First-principles data

iridium (space group Fm-3m, cubic), freestanding 1.78 nm thick membrane with (111) surface orientation, made, 8 ML thick by PBEsol on rescaled r2SCAN geometries (remark: not checked against measurements) => E − E_bulk per atom at 0 K 0.264 eV atom⁻¹, excess energy per unit nominal surface area at 0 K 2.66 J/m2